{"compound": "Bi5SbSe3Te6", "space_group": "Cm, #8", "system": "two-dimensional structure, number of layers: 2", "method": "HSE12", "remark": "doubtful", "electron affinity [eV]": 4.74}
{"compound": "In2Ga3N3As2", "space_group": "Cm", "system": "(010) surface, 3.6 Å film", "method": "HSE06", "electron affinity [eV]": 3.25}
{"compound": "Sr2CaI6", "system": "Se substituting for I (next to 2 Ca and 1 Sr) in a sheet, 1 in 18", "method": "r2SCAN+rVV10", "electron affinity [eV]": 5.33}
{"compound": "ZrS2Br2", "system": "neutral vacant sulfur site (site 2 of 2) in a sheet, calculated in a cell of 30 atoms", "method": "HISS", "remark": "doubtful", "electron affinity [eV]": 4.22}
{"compound": "SnGeSi4(100) surface", "space_group": "I-4m2, #119", "system": "d_slab = 6.0 Å, hydrogen termination", "method": "PBEsol", "electron affinity [eV]": 3.52}
{"compound": "ordered W0.5Mo0.5S1.5Se0.5", "space_group": "Pmc2_1, #26", "system": "two-dimensional structure, layer number N = 1", "method": "r2SCAN+D3(BJ)", "remark": "doubtful", "electron affinity [eV]": 4.27}
{"compound": "RbCrVCl6", "space_group": "P312", "system": "(11-20) surface, 12.4 Å film", "method": "PBEsol", "electron affinity [eV]": 4.75}
{"compound": "IrSiTe(010) surface", "space_group": "P2_1/c, #14", "system": "9.4 Å thick film", "method": "r²SCAN", "electron affinity [eV]": 4.87}
{"compound": "B2NP", "space_group": "R3m", "system": "(11-20) surface, 5.8 Å film", "method": "PBEsol", "electron affinity [eV]": 4.35}
{"compound": "Cs2MgCl4(100) surface", "space_group": "I4/mmm, #139", "system": "10.1 Å thick film", "method": "MVS", "electron affinity [eV]": 0.53}
{"compound": "ordered Hg0.5Zn0.5S0.75Te0.25(11-20) surface", "space_group": "P3m1, #156", "system": "8.1 Å thick film", "method": "HSE06", "electron affinity [eV]": 3.96}
{"compound": "CuNb2O6 (copper niobate)", "system": "slab model of the (100) surface, roughly 11 angstroms thick, using the ordered phase's crystallographic axes", "method": "HSE06", "remark": "not the ground state", "electron affinity [eV]": 4.08}